Calculations on Mg2HfZr4TiN8 (I4/mmm) with r²SCAN yield an energy of formation of -1.78 eV per atom.
With r²SCAN, we obtain for KTi2S4 (P21/m) an energy of formation of -1.65 eV per atom.
Calculations on Cs4TiO4 (P42/nmc) with r²SCAN yield an energy of formation of -2.18 eV per atom.
With r²SCANh, we obtain for BaCd18Zn17Se36 (I-42m) an energy of formation of -0.87 eV per atom.
With HSE, we obtain for Y13Ir3O24 (R-3) an energy of formation of -3.15 eV per atom.
With r²SCAN+rVV10, we obtain for NaSr3GaAs2Te2 (P21/c) an energy of formation of -1.37 eV per atom.
With HSE, we obtain for MoO3 (Pnma) an energy of formation of -1.85 eV per atom. Measurements on it find a formation enthalpy of -745.6 kJ/mol (MoO3 type, 298 K).
With r²SCAN, we obtain for Zr2Cu2Zn15 (R-3m) an energy of formation of -0.19 eV per atom.
With r²SCAN+rVV10, we obtain for NiHfF7 (P21) an energy of formation of -3.11 eV per atom.
With r²SCAN, we obtain for Sr8Ru15As16 (P-4m2) an energy of formation of -0.76 eV per atom.
Calculations on ThTeSe (Pnma) with r²SCAN+rVV10 yield an energy of formation of -1.82 eV per atom.
With HSE, we obtain for Cu2ReO5 (C2/m) an energy of formation of -1.08 eV per atom.
Calculations on TlAgSi2O6 (C2/c) with r²SCAN yield an energy of formation of -1.99 eV per atom.
With r²SCAN, we obtain for CoGe3As6 (P-31m) (nonmagnetic calculation) an energy of formation of 0.09 eV per atom.
With r²SCAN, we obtain for AlMo(PO4)3 (P21/c) an energy of formation of -2.43 eV per atom.
Calculations on Ga3Al4SbAs4P2 (Imm2) with r²SCAN yield an energy of formation of -0.53 eV per atom.
With r²SCAN, we obtain for Y5Ir2O12 (C2/m) an energy of formation of -2.87 eV per atom.
With r²SCAN, we obtain for Co3Pt7Ga2 (P-3m1) an energy of formation of -0.22 eV per atom.
Calculations on Ba3Ge2N2 (P21/m) with r²SCAN+rVV10 yield an energy of formation of -0.81 eV per atom.
With r²SCAN, we obtain for KBaHfWO5N (Imm2) an energy of formation of -2.70 eV per atom.
With r²SCAN+rVV10, we obtain for Ba3Ca2As3 (P63/mcm) an energy of formation of -1.23 eV per atom.
With r²SCAN, we obtain for Ra4ThO6 (R-3c) an energy of formation of -2.95 eV per atom.
Calculations on Y2OsO6 (P42/mnm) with r²SCAN yield an energy of formation of -2.61 eV per atom.
With r²SCAN+rVV10, we obtain for Sr2In2S3 (I213) an energy of formation of -1.48 eV per atom.